We ran r²SCAN on CuZn2 (Pnma) and found that its Cu 3d partial density of states at the Fermi level per eV per Cu atom is 0.069 and its Zn 3d partial density of states at the Fermi level per eV per Zn atom is 0.006.
When AuLa₆Se₅ (C2/m) is calculated with r2SCAN+rVV10, the real part of the dielectric constant at a wavelength of 633 nm is -2.3 and the imaginary part of the dielectric function at 633 nm is 3.9.
When Ta₂WZn (P4/mmm) is calculated with r²SCAN, the plasma frequency is 3.23 eV, the Fermi velocity vF (rms) is 4.93 ×10⁵ m/s, the product of electrical resistivity ρ and carrier mean free path λ is 24.6 ×10⁻¹⁶ Ω m², the minimum plasma frequency is 3.21 eV, the largest principal value of ωp is 3.27 eV and the ρ × λ (best axis) is 23.6 ×10⁻¹⁶ Ω m².
When W5MoAl2 (P-4m2) is calculated with r²SCAN (remark: metallic, and in good metals electrons carry most of the heat), the electronic thermal conductivity κe at 300 K estimated using the Wiedemann-Franz law is 32 W/m-K, the Pugh's ductility index (B/G) is 1.75, the longitudinal sound velocity is 5.65 km s⁻¹, the transverse sound velocity is 3.22 km s⁻¹, the vm is 3.58 km s⁻¹, the TD is 429 K and the minimum lattice thermal conductivity is 1.1 W/m-K.